Computed values

compound  symmetry  system  functional  result
V4AuC2P  #187  using the Ta4AuC2P cell parameters  r2SCAN+SOC  density of states within about 0.2 eV of the Fermi level 0.714 states/eV per atom
MoPd4  #87  under biaxial strain of +1% in the (001) plane  DFT-r2SCAN  density of states within about 0.2 eV of the Fermi level 0.782 states/eV per atom; energy relative to the unstrained cell 2.046 meV/atom; mean in-plane stress, positive in tension 2.143 GPa
MnPt8  I4/mmm  -  r2SCAN+rVV10  density of states within about 0.2 eV of the Fermi level 0.929 states/eV per atom; spin polarisation near the Fermi level 15.65 %; largest spin moment on one atom 4.099 μB
Cu3Si2  R-3m  +2.25% shear strain between [0001] and [1-100]  DFT-HSE06  density of states within about 0.2 eV of the Fermi level 0.237 states/eV per atom; energy relative to the unstrained cell 0.984 meV/atom; shear stress 1.125 GPa